Task: estimate the r2SCAN+rVV10 on rescaled PBEsol geometries result for a cubic Rh(1 3 2) slab (Fm-3m) (unreconstructed (111) vicinal) (remark: not checked against measurements; run without spin, though a magnetic state lies lower).
Answer: E$_{vac}$ − E$_F$ 4.76 eV
Experimentally, Rh (fcc, Fm-3m) has a work function of 4.8 eV (photoelectric).

Task: estimate the HSE06 on r2SCAN geometries result for an In atom (bonded to 5 O; 3.79 Å from the defect) at an O vacancy (charge 0; the missing O was bonded to 2 In and 1 Ga; nearest metals In at 1.8 Å, In at 2.3 Å, Ga at 2.6 Å, Ga at 3.0 Å and Ga at 3.3 Å) in amorphous oxide with a metal composition of In:Ga:Zn = 3:2:1 (remark: such values missed their lab check, which had only other elements; a learned potential made the glass; it may ionize in a larger cell).
Answer: ¹¹⁵In quadrupolar coupling constant C_Q -168 MHz